NbGaF$_6$ in P312, neutral vacant F site, 24-atom cell / HSE06 (remark: doubtful: differences from other cells or methods may come from unequal k-meshes, smearings or other settings) / largest local spin magnetic moment μ$_{spin}$ 0.527 μB
rhombohedral CrCl$_3$, ultrathin sheet, 2 layers / rev-vdW-DF2 / largest local spin magnetic moment μ$_{spin}$ 2.843 μB / magneto-crystalline anisotropy energy per atom (positive values indicate an easy axis) 0.006 meV atom⁻¹ / areal magnetocrystalline anisotropy energy density of the film (easy axis positive) 0.053 mJ/m² / orbital moment of the most magnetic element -0.021 μB